At the PET-OMat-S (machine-learned potential) level, Pb2Si3Ge5 (Cm) shows a volume of 25.9 Å^3/atom.
According to DFT-PBE, the (110) HP3-SiS2 surface (7.6 Å film) has a mean nearest-neighbor separation of 2.084 angstrom, a film thickness t from the outermost nuclear positions of 7.874 angstrom and a minimum interatomic distance of 1.955 angstrom.
At the optB88-vdW level, Ta3Nb4W (Pmmm) shows a ΔHf of -0.01 eV atom⁻¹.
At the mBJ level, a neutral Si vacancy (site 2 of 2) in SnSi3O8 (Cmmm) (24-atom cell) shows a cell spin magnetic moment of 4 μ_B and a largest atomic spin magnetic moment of 0.740 μ_B.
At the DFT-PBE level, Pt_Pd in SrPd2As2 (P2/m) (1 in 12) shows an average DOS within approximately ±0.4 eV of the Fermi level of 0.416 states/eV per atom.
At the SevenNet-0 (machine-learned potential) level, a nanosheet of NbWTe3S shows a mixing enthalpy ΔH_mix with respect to W2Te3S and Nb2Te3S in the same 2D structure of 11.50 meV per atom.
According to PBE+D3(BJ), the (11-20) surface of MgZnO2 (R3m) (6.5 Å film) (remark: doubtful: it includes the strain energy of another functional's geometry) has an E_surf of 1.51 J/m^2.
At the DFT-r2SCAN level, the (010) In2GaSb3 surface (Imm2) (20.3 Å film) shows an electron affinity χ of 4.16 eV.